BaZn₂Si (R-3m) was studied in r2SCAN+rVV10, where its calculated band gap equals 0.00 eV.

Within HSE06 hybrid DFT, CoTeI (Pmmn) is found to have a calculated band gap of 0.00 eV.

Within r2SCAN+D3(BJ)-ATM, ZnMg₃S₃Se (R3m) is found to have a calculated band gap of 2.81 eV.

YCoAl₅ (P4/mmm) was studied in HSE12s+SOC, where its calculated band gap equals 0.00 eV.

MgHg3SeTe3 (R3m) (+1.6% biaxial strain in the (0001) plane) was studied in r2SCAN meta-GGA, where its calculated band gap equals 0.00 eV.

Sn₃SeS₅ (P3m1) (+1.5% isotropic strain within the (0001) plane) was studied in GW (G0W0@HSE06), where its calculated band gap equals 2.06 eV.

PbZn₄SeTe₄ (R3m) (cell parameters taken from CdZn₄SeTe₄) was studied in r2SCANh, where its calculated band gap equals 1.35 eV.

BeCd₄Se₃Te₂ (Imm2) (external pressure of 1 GPa) was studied in HSE06 hybrid DFT, where its calculated band gap equals 1.43 eV.

Within HISS, VPt₂S₃Se₃ (P3m1) is found to have a calculated band gap of 0.00 eV.

Within HSE06 hybrid DFT, MgCdZnMoO₆ (R3) is found to have a calculated band gap of 3.37 eV.

Within HSE03, N3SO2F (Cc) (at 1.5 GPa) is found to have a calculated band gap of 5.75 eV.

Within MGGAC, GaAl₅N₅P (P3m1) is found to have a calculated band gap of 0.00 eV.